DD-r2SCAN gives Pb on Hf's site in monoclinic HfO2 [P21/c] (net spin 0 μB at charge 0 and 1 μB at charge -1) (remark: one charge is never the lowest (negative U); such values missed their lab check) a free-to-bound emission linewidth at 0 K (electron capture in charge state 0) of 0.63 eV.
PBE0-D3(BJ) gives gaseous TaCl4Br a d_min(Ta-Cl), central atom to ligand of 2.265 Å, a maximum Ta-Cl distance between the central atom and its ligands of 2.313 Å, a d_Ta-Br (central atom-ligand bond) of 2.416 Å, an IAO partial charge of the central Ta atom of 1.25 e and a QTAIM charge on the central Ta of 2.55 e.
RPBE on r2SCAN geometries predicts that amorphous NbN with one added Ag atom (optimized from starting points in the largest free-volume pockets, avg. over sites) (remark: the same calculation in r2SCAN missed its lab check; a learned potential made the glass; the glass settled further at some sites; other atoms move most in some hops; some hops don't start from their lowest state; single hops understate the barrier to diffusion) has a lowest single-hop migration barrier of 1.98 eV and a saddle-point solution energy of the lowest-barrier hop vs. bulk Ag of 3.65 eV.
r2SCAN+rVV10 gives pseudomorphic silver on platinum (110) a film strain from lattice mismatch, own FCC (110) reference (+ = tensile, − = compressive) of -3.7 %.